{"formula": "D8m Cr5Si3", "case": "dilute B-for-Si substitution (B_Si)", "xc": "r²SCAN", "solution energy E_sol at solute saturation [eV]": 0.52, "volume change [Å³ per solute atom]": -8.2}
{"formula": "rock salt ZrN", "sg": "Fm-3m, no. 225", "case": "dilute Ti-for-Zr substitution (Ti_Zr)", "xc": "r²SCAN", "solution energy E_sol at solute saturation [eV]": 0.42, "volume change [Å³ per solute atom]": -4.4, "maximum binding energy between the solute and a neighbouring vacancy [eV]": 0.12}
{"formula": "WC-type MoP", "case": "S as a dilute alloying solute", "xc": "r²SCAN", "remark": "it replaces P", "solution energy E_sol at solute saturation [eV]": 0.59, "volume change [Å³ per solute atom]": 0.0}
{"formula": "tr3-CaSi2", "case": "Cu as a dilute alloying solute", "xc": "r²SCAN", "remark": "it replaces Si", "solution energy E_sol at solute saturation [eV]": 1.99, "volume change [Å³ per solute atom]": 4.4, "maximum binding energy between the solute and a neighbouring vacancy [eV]": 0.66}